Compound, Symmetry, Case, Method, Remark, Result
orthorhombic Ti3Sn, #63, at 12 GPa, DFT (PBEsol), -, density of states within about 0.2 eV of the Fermi level 0.845 states/eV per atom
tetragonal Ti2Zr2O, #123, +0.8% biaxial strain in the (110) plane, r2SCAN meta-GGA, -, "density of states within about 0.2 eV of the Fermi level 0.981 states/eV per atom; energy relative to the unstrained cell 1.552 meV/atom; mean in-plane stress, positive in tension 2.038 GPa"
tetragonal Pd3NiCu2, #123, -, DFT (PBEsol), -, density of states within about 0.2 eV of the Fermi level 0.867 states/eV per atom; spin polarisation near the Fermi level -55.78 %; shear modulus (Hill average) 42.79 GPa; Young's modulus (Hill average) 119.4 GPa; elastic constant C11 206.6 GPa; elastic constant C12 178.2 GPa
orthorhombic TaAu2, #71, -, vdW-DF3-opt1, -, density of states within about 0.2 eV of the Fermi level 0.441 states/eV per atom; mean Fermi velocity 4.589 10⁵ m/s
Sc2Zr3Co2, C2/m, -, N12, -, density of states within about 0.2 eV of the Fermi level 1.234 states/eV per atom
monoclinic ordered Ta0.5Nb0.5S2, #10, -, v2-sregTM, -, density of states within about 0.2 eV of the Fermi level 0.551 states/eV per atom
tetragonal Ba2Pt4GeSb3, #115, +2.4% biaxial strain in the (110) plane, LAK, doubtful, density of states within about 0.2 eV of the Fermi level 0.534 states/eV per atom
tetragonal Ba2IrO4, #139, -, DFT-LDA, -, density of states within about 0.2 eV of the Fermi level 0.537 states/eV per atom